Simulation summary

compound	case	method	Nb partial atomic charge (Hirshfeld) [e]	Hirshfeld group charge q(NH2) of the amido ligand [e]	Hirshfeld atomic spin population of niobium	Hirshfeld spin on NH2
gaseous Nb(NH2)⁺	quartet, cation of: amidoniobium	ωB97X-D3(BJ)	1.03	-0.03	2.98	0.02